CuAlNCl (P3m1) by PBE => conduction-band effective mass 0.39 m0